DFT results

[DFT-r2SCAN] Mg2Mo3O8 (P63mc), temperature: 300: lattice contribution to the thermal conductivity at 300 K, maximized over direction (Boltzmann equation, r2SCAN functional) = 22.42 W/(m K), Tr(κL)/3 of the isotopically pure material at 300 K (BTE, r2SCAN functional) = 19.96 W/(m K), proportion of heat-carrying phonon scattering due to four-phonon interactions in an r2SCAN BTE calculation at 300 K = 2.0 %, phonon mean-free-path at a normalised accumulated thermal conductivity of 0.5 at 300 K (Peierls–Boltzmann equation, r²SCAN) = 77.2 nm, r2SCAN-BTE κl ∥ a at 300 K = 22.42 W/(m K), lattice thermal cond. κ_latt ∥ b (T = 300 K, r2SCAN, Boltzmann eq.) = 22.42 W/(m K)
[DFT-r2SCAN] Ba4Y3AgAl4O15 (P3m1), temperature: 300: lattice contribution to the thermal conductivity at 300 K, maximized over direction (Boltzmann equation, r2SCAN functional) = 1.39 W/(m K), Tr(κL)/3 of the isotopically pure material at 300 K (BTE, r2SCAN functional) = 1.06 W/(m K), proportion of heat-carrying phonon scattering due to four-phonon interactions in an r2SCAN BTE calculation at 300 K = 15.8 %, phonon mean-free-path at a normalised accumulated thermal conductivity of 0.5 at 300 K (Peierls–Boltzmann equation, r²SCAN) = 3.8 nm, r2SCAN-BTE κl ∥ a at 300 K = 0.90 W/(m K), lattice thermal cond. κ_latt ∥ b (T = 300 K, r2SCAN, Boltzmann eq.) = 0.90 W/(m K)
[r2SCAN+rVV10] AgCuSiTe3 (Cc), temperature: 300: lattice contribution to the thermal conductivity at 300 K, maximized over direction (Boltzmann equation, r2SCAN functional) = 1.82 W/(m K), Tr(κL)/3 of the isotopically pure material at 300 K (BTE, r2SCAN functional) = 1.71 W/(m K), proportion of heat-carrying phonon scattering due to four-phonon interactions in an r2SCAN BTE calculation at 300 K = 19.1 %, phonon mean-free-path at a normalised accumulated thermal conductivity of 0.5 at 300 K (Peierls–Boltzmann equation, r²SCAN) = 75.4 nm, r2SCAN-BTE κl ∥ a at 300 K = 1.69 W/(m K), lattice thermal cond. κ_latt ∥ b (T = 300 K, r2SCAN, Boltzmann eq.) = 1.64 W/(m K)
[r2SCAN+rVV10] Sr2Pr2As3Br (R-3m), temperature: 300: lattice contribution to the thermal conductivity at 300 K, maximized over direction (Boltzmann equation, r2SCAN functional) = 4.25 W/(m K), Tr(κL)/3 of the isotopically pure material at 300 K (BTE, r2SCAN functional) = 3.39 W/(m K), proportion of heat-carrying phonon scattering due to four-phonon interactions in an r2SCAN BTE calculation at 300 K = 16.2 %, phonon mean-free-path at a normalised accumulated thermal conductivity of 0.5 at 300 K (Peierls–Boltzmann equation, r²SCAN) = 17.0 nm, r2SCAN-BTE κl ∥ a at 300 K = 4.25 W/(m K), lattice thermal cond. κ_latt ∥ b (T = 300 K, r2SCAN, Boltzmann eq.) = 4.25 W/(m K)
[r2SCAN+rVV10] Cu2TiTe3 (Pmmn), temperature: 300: lattice contribution to the thermal conductivity at 300 K, maximized over direction (Boltzmann equation, r2SCAN functional) = 2.67 W/(m K), Tr(κL)/3 of the isotopically pure material at 300 K (BTE, r2SCAN functional) = 1.74 W/(m K), proportion of heat-carrying phonon scattering due to four-phonon interactions in an r2SCAN BTE calculation at 300 K = 14.8 %, phonon mean-free-path at a normalised accumulated thermal conductivity of 0.5 at 300 K (Peierls–Boltzmann equation, r²SCAN) = 18.2 nm, r2SCAN-BTE κl ∥ a at 300 K = 2.67 W/(m K), lattice thermal cond. κ_latt ∥ b (T = 300 K, r2SCAN, Boltzmann eq.) = 1.90 W/(m K)
[DFT-r2SCAN] Sc2(CN2)3 (R-3c): lattice contribution to the thermal conductivity at 300 K, maximized over direction (Boltzmann equation, r2SCAN functional) = 6.68 W/(m K)
[DFT-r2SCAN] Li2LuYFe2H12 (F-43m), temperature: 300: lattice contribution to the thermal conductivity at 300 K, maximized over direction (Boltzmann equation, r2SCAN functional) = 3.19 W/(m K), Tr(κL)/3 of the isotopically pure material at 300 K (BTE, r2SCAN functional) = 3.34 W/(m K), proportion of heat-carrying phonon scattering due to four-phonon interactions in an r2SCAN BTE calculation at 300 K = 8.0 %, phonon mean-free-path at a normalised accumulated thermal conductivity of 0.5 at 300 K (Peierls–Boltzmann equation, r²SCAN) = 71.5 nm, r2SCAN-BTE κl ∥ a at 300 K = 3.19 W/(m K), lattice thermal cond. κ_latt ∥ b (T = 300 K, r2SCAN, Boltzmann eq.) = 3.19 W/(m K)
[DFT-r2SCAN] Al4CO4 (Cmc21): lattice contribution to the thermal conductivity at 300 K, maximized over direction (Boltzmann equation, r2SCAN functional) = 59.75 W/(m K)
[DFT-r2SCAN] SrOs3PtSb12 (R-3), temperature: 300: lattice contribution to the thermal conductivity at 300 K, maximized over direction (Boltzmann equation, r2SCAN functional) = 5.71 W/(m K), Tr(κL)/3 of the isotopically pure material at 300 K (BTE, r2SCAN functional) = 5.26 W/(m K), r2SCAN four-phonon scattering fraction for heat-carrying modes at 300 K = 12 %, phonon mean-free-path at a normalised accumulated thermal conductivity of 0.5 at 300 K (Peierls–Boltzmann equation, r²SCAN) = 81.6 nm, r2SCAN-BTE κl ∥ a at 300 K = 4.99 W/(m K), lattice thermal cond. κ_latt ∥ b (T = 300 K, r2SCAN, Boltzmann eq.) = 4.99 W/(m K)
[DFT-r2SCAN] beta-FeSi2: lattice contribution to the thermal conductivity at 300 K, maximized over direction (Boltzmann equation, r2SCAN functional) = 27.23 W/(m K)
[DFT-r2SCAN] Sr3Ge2O7 (I4/mmm), temperature: 300: lattice contribution to the thermal conductivity at 300 K, maximized over direction (Boltzmann equation, r2SCAN functional) = 9.07 W/(m K), Tr(κL)/3 of the isotopically pure material at 300 K (BTE, r2SCAN functional) = 7.80 W/(m K), proportion of heat-carrying phonon scattering due to four-phonon interactions in an r2SCAN BTE calculation at 300 K = 6.0 %, phonon mean-free-path at a normalised accumulated thermal conductivity of 0.5 at 300 K (Peierls–Boltzmann equation, r²SCAN) = 32.1 nm, r2SCAN-BTE κl ∥ a at 300 K = 9.07 W/(m K), lattice thermal cond. κ_latt ∥ b (T = 300 K, r2SCAN, Boltzmann eq.) = 9.07 W/(m K)
[DFT-r2SCAN] Sc3AlO6 (R-3), temperature: 300: lattice contribution to the thermal conductivity at 300 K, maximized over direction (Boltzmann equation, r2SCAN functional) = 17.96 W/(m K), Tr(κL)/3 of the isotopically pure material at 300 K (BTE, r2SCAN functional) = 17.20 W/(m K), proportion of heat-carrying phonon scattering due to four-phonon interactions in an r2SCAN BTE calculation at 300 K = 2.3 %, phonon mean-free-path at a normalised accumulated thermal conductivity of 0.5 at 300 K (Peierls–Boltzmann equation, r²SCAN) = 60.0 nm, r2SCAN-BTE κl ∥ a at 300 K = 17.96 W/(m K), lattice thermal cond. κ_latt ∥ b (T = 300 K, r2SCAN, Boltzmann eq.) = 17.96 W/(m K)